Calculated properties

| formula | symmetry | system | method | remark | result |
|---|---|---|---|---|---|
| LaAsTe | Pnma, no. 62 | +2.4% biaxial strain in the (001) plane | GGA-PBE | - | strain energy 11.36 meV per atom; mean biaxial stress (tension positive) 2.552 GPa |
| TaNb2WO8 | P-1, no. 2 | -3% uniaxial strain along [010], other dimensions held | r²SCAN | doubtful | strain energy 14.26 meV per atom |
| SnSi3O8 | P3 | +1.5% biaxial strain in the (0001) plane | PET-OMAD-S (machine-learned potential) | - | strain energy 1.165 meV per atom; mean biaxial stress (tension positive) 0.641 GPa |
| wurtzite InSb | - | +0.75% uniaxial strain along [1-100] | GGA-PBEsol | - | strain energy 0.280 meV per atom; uniaxial stress (tension positive) 0.388 GPa |
| Ba2STe | R-3m, no. 166 | -1.5% biaxial strain in the (0001) plane | GGA-PBEsol | - | strain energy 3.172 meV per atom; mean biaxial stress (tension positive) -0.894 GPa |
| zinc-blende CdS | - | +1.5% shear strain between [001] and [110] | PBE+D3 | - | strain energy 0.457 meV per atom; stress in shear 0.369 GPa |
| alpha-LiH2N | I-4, no. 82 | -3% biaxial strain in the (110) plane | PET-MAD-S 1.6 (machine-learned potential) | - | strain energy 3.092 meV per atom; mean biaxial stress (tension positive) -2.208 GPa |
| W2MoO9 | Cmmm, no. 65 | -1.5% biaxial strain in the (100) plane | MACE-MPA-0 (machine-learned potential) | - | strain energy 9.572 meV per atom; mean biaxial stress (tension positive) -6.727 GPa |